First-principles data

formula  space group  case  method  remark  result  experiment
Mg₄GeSiO₈  P3m1  -  TPSS  -  mean electron mass 0.42 electron masses  -
alpha-manganese monosulfide  -  at 6 GPa  PBE  not the ground state  density of states within about 0.2 eV of the Fermi level 0.603 states/eV per atom; mean Fermi velocity 5.757 10⁵ m/s; spin polarisation near the Fermi level -19.39 %; largest spin moment on one atom 3.897 μB; Drude plasma energy (mean over directions) 6.193 eV; resistivity times mean free path, ρλ (mean over directions) 8.295 10⁻¹⁶ Ω m²  MnS (α, Fm-3m) at ambient pressure: ordered moment 5 μB (for Mn, 4.2 K)
GaAl₂BN₄  P3m1  -  PET-OMat-S (machine-learned potential)  -  volume 10 Å³ per atom  -
Fe3CoNi2  Pmmm  at 7.5 GPa  PBE  -  lattice constant a 2.484 Å; lattice constant b 3.514 Å; lattice constant c 7.506 Å; density 8.716 g/cm³; mean distance to the nearest neighbour 2.484 Å; shortest distance from Co to its first shell of neighbours 2.484 Å  -